Simulation summary

C6H14N4O6 [No. 14], biaxial ε_∥ = +4.5%, (100) plane by r2SCANh => computed band-gap energy 4.35 eV
VSrSbO6 [No. 2], P-1 site ordering, fraction of unlike pairs = 67% by SCAN+rVV10 (remark: doubtful) => electron effective mass m* 3.23 m0
Y2FeC2 [C2/m], no spin by PBEsol => mean density of states in a window of roughly ±0.2 eV centred on E_F 0.840 states/eV per atom, energy relative to the ferromagnetically initialized state 37.24 meV per Fe atom
HgClI [No. 11] by r2SCAN-L (remark: doubtful: it includes the strain energy of another functional's geometry) => ΔE_f -0.60 eV atom⁻¹
Mn3As [No. 223] by PBEsol => theoretical density 8.855 g/cm^3, mean NN distance 2.306 Å, a 4.480 Å, average nearest-neighbor distance at the 14-coordinate Mn site 2.603 Å
SnAl2GaIrSc3Ge [No. 46] by PET-OMat-S (machine-learned potential) => compression modulus 92 GPa
C10H8 [P21/c], at 1 GPa by r2SCAN+D3(BJ) => distance from H to its farthest first-shell neighbor 1.084 Å, volume change -6.758 %
Mo7Ta [No. 123], -1.6% uniaxial strain parallel to [110] by LDA (remark: doubtful) => mean density of states in a window of roughly ±0.2 eV centred on E_F 0.523 states/eV per atom
RuTi6TeSe [No. 174] by optB86b-vdW => computed band-gap energy 0.00 eV
ZnCu2GeS4 [No. 111] by r2SCAN => V/N 18.5 Å³/atom
Ir3Al [I4/mcm], at 15 GPa by PBEsol => mean density of states in a window of roughly ±0.2 eV centred on E_F 0.728 states/eV per atom
Cd4Al2Sr3 [No. 12], lattice parameters set to Sr3Al2Sn4 values by PBEsol => computed band-gap energy 0.00 eV
Zn2Cd4S3Te3 [No. 8] by GW (G0W0@r2SCAN) => computed band-gap energy 1.15 eV
MnCs2F2Cl4 [No. 139] by GAM (remark: doubtful: it includes the strain energy of another functional's geometry) => ΔE_f -1.80 eV atom⁻¹
Ni4Fe5Si3 [No. 44], Imm2 site ordering, fraction of unlike pairs = 50% by r2SCAN => mean density of states in a window of roughly ±0.4 eV centred on E_F 0.565 states/eV per atom, spin polarization near E_F -28.65 %, maximum site-projected spin moment 2.685 Bohr magnetons
kesterite-type SnZnCu2S4, biaxial ε_∥ = +0.8%, (110) plane by HSE06 => computed band-gap energy 1.47 eV